DFT results

slab model of the tetragonal Hf0.5Zr0.5O2 (101) surface (P42/nmc, free-standing, 6 cation layers), indexed on a 3.6 × 3.6 × 5.2 Å cell, Hf and Zr in alternate planes, bare, doped with 1 Be for Hf and 1 O vacancy per 45 Å² cell, dopants in the outermost cation layer
functional: LDA on r2SCAN+rVV10 geometries
remark: not checked against measurements; the doped film is only metastable
solution energy per beryllium atom from wurtzite BeO, releasing monoclinic HfO2: 1.108 eV per Be
change in vacuum-level offset upon doping (face nearer the dopants minus far face): -0.10 eV